Relaxed structures from a DFT study of Ge on Al's site next to Sc on Al's site in AlN (P63mc)

They can include metastable forms, forms that only their symmetry keeps from distorting, and reference structures, such as a clean host or a free molecule. Many lattices were held, and may come from another functional. Learned potentials proposed many of the starting structures, and made any amorphous part.

A supercell with the defect (78 Al, 1 Ge, 80 N and 1 Sc atoms, net moment 1 μB), relaxed in HSE06:
160
Lattice="-12.4285 0 0 6.2142 -5.3817 9.9579 -1.5536 13.4542 0" pbc="T T T"
Al -3.091 1.801 0.006
Al -10.875 4.507 0
Al -7.791 9.868 0.011
Al -4.666 9.873 0.001
Al -1.563 9.859 0.001
Al -12.425 12.549 0.003
Al -6.232 12.572 0.005
Ge -9.458 12.65 0.048
N -10.873 -0.908 1.91
N -4.658 -0.898 1.904
N -1.555 -0.896 1.897
N -6.214 1.786 1.892
N -3.104 1.794 1.905
N 0.006 1.789 1.9
N -10.875 4.488 1.906
N -7.765 4.488 1.9
N -4.659 4.48 1.897
N -1.549 4.482 1.898
N -9.324 7.173 1.899
N -6.213 7.177 1.9
N -3.107 7.174 1.902
N -0.001 7.173 1.897
N -10.873 9.866 1.893
N -7.766 9.858 1.907
N -4.66 9.867 1.903
N -1.555 9.86 1.904
N -7.74 -0.921 1.971
N -9.313 1.8 2.047
Al -10.877 0.888 2.522
Al -7.757 0.903 2.547
Al -4.655 0.897 2.494
Al -1.549 0.897 2.49
Al -9.321 3.605 2.518
Al -6.217 3.587 2.484
Al -3.102 3.588 2.487
Al 0.005 3.585 2.49
Al -10.878 6.28 2.493
Al -7.769 6.28 2.485
Al -4.662 6.274 2.479
Al -1.55 6.275 2.483
Al -9.323 8.964 2.491
Al -6.209 8.966 2.491
Al -3.109 8.969 2.489
Al 0.001 8.964 2.482
Al -10.888 11.648 2.517
Al -7.734 11.638 2.513
Al -4.655 11.661 2.489
Al -1.557 11.659 2.481
N -9.319 -1.796 4.404
N -6.205 -1.798 4.401
N -3.104 -1.793 4.393
N 0.004 -1.786 4.376
N -7.753 0.889 4.427
N -4.658 0.899 4.391
N -1.551 0.9 4.389
N 1.544 0.892 4.417
N -9.323 3.606 4.416
N -6.22 3.582 4.384
N -3.102 3.586 4.386
N 0 3.589 4.394
N -7.773 6.279 4.383
N -4.665 6.27 4.375
N -1.55 6.276 4.381
N 1.549 6.283 4.396
N -9.322 8.966 4.386
N -6.211 8.97 4.393
N -3.107 8.972 4.394
N 0.009 8.965 4.378
Al -3.109 7.164 4.948
Al -1.536 9.876 4.945
Al -7.76 -0.906 4.996
Al -4.657 -0.894 4.983
Al -1.546 -0.893 4.973
Al 1.552 -0.898 4.99
Al -9.322 1.799 4.971
Al -6.206 1.794 4.994
Al -3.103 1.793 4.978
Al -0.003 1.797 4.989
Al -7.766 4.489 4.986
Al -4.662 4.472 4.961
Al -1.553 4.487 4.981
Al 1.549 4.49 4.99
Al -9.323 7.173 4.982
Al -6.219 7.167 4.958
Al -0.005 7.176 4.981
Al -7.772 9.863 4.973
Al -4.662 9.87 4.986
Al 1.556 9.861 4.982
N 0.038 -3.565 6.826
N -6.222 7.156 6.847
N -3.119 7.161 6.837
N -6.229 -3.583 6.858
N -3.105 -3.59 6.908
N 3.112 -3.588 6.876
N -7.766 -0.9 6.889
N -4.665 -0.892 6.873
N -1.541 -0.89 6.867
N 1.56 -0.892 6.886
N -6.213 1.793 6.887
N -3.105 1.79 6.879
N -0.001 1.804 6.887
N 3.107 1.797 6.879
N -7.768 4.483 6.883
N -4.663 4.461 6.854
N -1.56 4.494 6.888
N 1.547 4.49 6.888
N -9.326 7.173 6.885
N -0.017 7.176 6.89
Al -4.67 6.257 7.405
Al -6.251 8.948 7.428
Al -3.051 8.965 7.362
Al -6.21 -1.797 7.468
Al -3.103 -1.763 7.463
Al 0.007 -1.789 7.459
Al 3.11 -1.794 7.471
Al -7.771 0.898 7.466
Al -4.661 0.898 7.473
Al -1.55 0.901 7.471
Al 1.555 0.905 7.466
Al -6.218 3.585 7.468
Al -3.11 3.582 7.464
Al -0.006 3.597 7.474
Al 3.103 3.59 7.466
Al -7.77 6.275 7.476
Al -1.581 6.289 7.474
Al 1.544 6.282 7.473
Al 0.008 8.976 7.465
Al 3.105 8.97 7.47
N -1.301 -4.513 9.208
N -4.817 -4.562 9.286
N -3.101 -1.667 9.334
N -4.685 6.199 9.3
N 1.603 -4.48 9.365
N 4.64 -4.487 9.367
N -6.211 -1.793 9.371
N 0.012 -1.777 9.365
N 3.11 -1.788 9.372
N -4.672 0.916 9.37
N -1.539 0.923 9.369
N 1.553 0.911 9.37
N 4.654 0.897 9.369
N -6.228 3.579 9.369
N -3.109 3.577 9.367
N -0.013 3.613 9.375
N 3.096 3.589 9.37
N -7.777 6.26 9.377
N -1.633 6.306 9.404
N 1.53 6.282 9.373
Sc -3.076 -3.688 9.915
Al 0.09 -3.563 9.948
Al -6.246 -3.595 9.951
Al -1.545 -0.866 9.954
Al 1.562 -0.882 9.953
Al 4.665 -0.895 9.955
Al -6.225 1.791 9.956
Al -3.107 1.787 9.956
Al 0.002 1.813 9.957
Al 3.106 1.798 9.957
Al -4.668 4.439 9.952
Al 3.101 7.175 9.952
